First-principles data

With r2SCAN, we obtain for LiBa2Sr2AlMo2O12 (I4_1/amd) a net magnetic moment μ of 0.0 Bohr magnetons per atom.